Calculated properties

## C15 Os2La, (1 1 1) surface
r2SCAN+rVV10 results
γ_surf: 1.7 J m⁻²

## Ru4CdPb3O14 (C2), (1 1 -1) surface
r2SCAN results
γ_surf: 0.9 J m⁻²

## AlGaP2 (I-42d), (1 1 0) surface
r2SCAN results
γ_surf: 1.0 J m⁻²

## Ir2PtO6 (P4_2/mnm), (2 1 0) surface
r2SCAN results
γ_surf: 1.9 J m⁻²

## Cu5La6Sb8 (P222_1), (1 1 0) surface
r2SCAN results
γ_surf: 0.9 J m⁻²

## CoAl3O6 (P2), (100) surface, no spin
r2SCAN results
γ_surf: 2.6 J m⁻²

## Mo6Mg4O15 (Fmm2), (1 1 0) surface
r2SCAN results
remark: may be polar
γ_surf: 1.5 J m⁻²

## Nb4Ca3O12F2 (C2/c), (7 1 -1) surface
r2SCAN results
γ_surf: 0.9 J m⁻²

## SnZr7O16 (P-1), (1 0 -1) surface
r2SCAN results
γ_surf: 1.2 J m⁻²

## Cu2Te3 (C2/m), (0 0 1) surface
r2SCAN+rVV10 results
γ_surf: 0.3 J m⁻²

## Ti6C2N (P4_2/mnm), (2 1 0) surface
r2SCAN results
γ_surf: 2.4 J m⁻²

## SnZn2SiN4 (Pc), (0 1 0) surface
r2SCAN results
γ_surf: 1.8 J m⁻²

## Ir2Ru2V (C2/c), (0 1 0) surface
r2SCAN results
γ_surf: 3.0 J m⁻²

## Sn2TlMg2As5 (P1), (0 1 0) surface
r2SCAN results
γ_surf: 0.6 J m⁻²

## Au12Ta (Im-3), (2 1 1) surface
r2SCAN results
γ_surf: 1.0 J m⁻²

## SnSe2 (Pnma), (1 0 0) surface
r2SCAN+rVV10 results
γ_surf: 0.3 J m⁻²